DFT results

Within DFT (r2SCAN), K5InO4 [Pmmn] is found to have an average Bader volume per K atom of 21.0 Å3, an average Bader volume per In atom of 17.7 Å3 and an average Bader volume per O atom of 20.6 Å3.

CuAg2F4 [Cmmm] was studied in r2SCAN+U, where its average net Bader charge per Ag atom equals 0.78 e, its average net Bader charge per Cu atom equals 1.42 e and its average net Bader charge per F atom equals -0.74 e.

Within DFT (r2SCAN), Mn3B [I-4] is found to have a volume dependence of the magnetic moment, ∂ln m/∂ln V of 2.08 and a bulk modulus (K) of 131 GPa.

WTaMnO6 [P42nm] was studied in r2SCAN+U, where its principal EFG component Vzz at the Mn site equals -4.34 ×10²¹ V/m², its Mn quadrupolar asymmetry parameter ηQ equals 0.54, its magnitude of the Mn quadrupole coupling constant equals 34.6 MHz, its highest Mn NQR frequency equals 9.88 MHz, its principal EFG component Vzz at the Ta site equals -22.9 ×10²¹ V/m² and its Ta quadrupolar asymmetry parameter ηQ equals 0.95.

Within DFT (r2SCAN), ScY2Ge2 [Immm] is found to have an electronic DOS at the Fermi energy of 0.42 per eV per atom.

Within DFT (r2SCAN), CuHfSi [I4/mmm] is found to have a magnitude of the Cu quadrupole coupling constant of 8.57 MHz, a highest Cu NQR frequency of 4.59 MHz, a principal EFG component Vzz at the Si site of 1.76 ×10²¹ V/m² and a Si quadrupolar asymmetry parameter ηQ of 0.00.

Within DFT (r2SCAN), RhMnSi [Ima2] is found to have a product of resistivity and electron mean free path along the least favourable axis of 61.2 ×10⁻¹⁶ Ω m² and a transport spin polarization of 10 %.

AgCu3 [P4/mmm] was studied in DFT (r2SCAN), where its imaginary part of the interband dielectric function at 0.5 eV equals 21, its imaginary part of the interband dielectric function at 0.75 eV equals 9.7, its imaginary part of the interband dielectric function at 1 eV equals 3.2, its imaginary part of the interband dielectric function at 1.25 eV equals 1.5, its imaginary part of the interband dielectric function at 1.5 eV equals 1.0 and its imaginary part of the interband dielectric function at 2 eV equals 5.5.

ScHfPdAu [F-43m] was studied in DFT (r2SCAN), where its small-sphere absorption in water over the 400–700 nm range equals 29 μm²/μm³ and its small-sphere absorption in water over the 700–1350 nm range equals 7.2 μm²/μm³.

Within DFT (r2SCAN), Ag17Ca2 [R-3m] is found to have a nearest-neighbour Ag–Ag distance of 2.77 Å and a first-neighbor distance r(Ca–Ag) of 3.35 Å.

Within DFT (r2SCAN), LaAu4Zn9 [I4/mcm] is found to have a number of 3d electrons per zinc atom in filled states of 10 and a barycentre of the filled part of the Zn 3d band referenced to the Fermi energy of -7.59 eV.

MgBa2AsP [Cmc21] was studied in r2SCAN+rVV10, where its bulk modulus B0 equals 40 GPa.

BaSrPtAg [Amm2] was studied in DFT (r2SCAN), where its first-neighbor distance r(Pt–Ag) equals 2.87 Å, its first-neighbor distance r(Sr–Ag) equals 3.22 Å and its first-neighbor distance r(Ba–Pt) equals 3.29 Å.

AlRuW [Cmcm] was studied in DFT (r2SCAN), where its theoretical E_gap equals 0.00 eV.

SiAs4Te7 [P-3m1] was studied in r2SCAN+rVV10, where its average net Bader charge per Si atom equals 0.44 e, its average net Bader charge per As atom equals 0.18 e and its average net Bader charge per Te atom equals -0.17 e.

Within DFT (r2SCAN), GaRhLi2 [F-43m] is found to have an imaginary part of the interband dielectric function at 3 eV of 7.2 and an imaginary part of the interband dielectric function at 5 eV of 2.6.

Within DFT (r2SCAN), Al6NbTi5 [Immm] (remark: metallic, and in good metals electrons carry most of the heat) is found to have a ratio of bulk modulus to shear modulus of 1.50, a longitudinal wave velocity of 7.33 km/s, a shear wave velocity of 4.36 km/s, a Debye velocity of 4.83 km/s, a Debye temperature θD of 568 K and a minimum phonon thermal conductivity of 1.4 W m⁻¹ K⁻¹.

ordered ZrGe0.5Si0.5 [P21/m] was studied in DFT (r2SCAN), where its C46 equals 27.2 GPa.

Sn3Rh2NiSc2La [Amm2] was studied in DFT (r2SCAN), where its unscreened plasma energy of the conduction electrons equals 3.13 eV, its lowest principal unscreened plasma frequency equals 2.17 eV, its lowest bulk plasmon energy equals 13.87 eV, its total solar absorptance of an opaque surface equals 46 %, its visible light transmission (VLT) through a 10 nm film equals 22 % and its bandwidth of hyperbolic dispersion equals 0.00 eV.

Within DFT (r2SCAN), Pd8AuIn2 [C2/m] is found to have an intraband plasma frequency of 4.78 eV, an rms electron group velocity at EF of 6.01 ×10⁵ m/s, a ρ0λ product of 14.1 ×10⁻¹⁶ Ω m², a ħω_p,min of 4.20 eV, a maximum Drude plasma frequency of 5.19 eV and a resistivity–mean free path product along the best axis of 12.8 ×10⁻¹⁶ Ω m².

Ga2AgCu [R3m] was studied in DFT (r2SCAN), where its product of resistivity and electron mean free path along the least favourable axis equals 10.3 ×10⁻¹⁶ Ω m².

Within hybrid DFT (HSE06), LiBa3IrO6 [C2/c] is found to have a theoretical E_gap of 1.65 eV.

Within DFT (r2SCAN), Ru2Mn [Cmcm] is found to have a formation energy of -0.05 eV/atom.

Within r2SCAN+rVV10, K3YBi2Se6 [C2/m] is found to have a theoretical minimum direct band gap with spin-orbit coupling of 1.70 eV.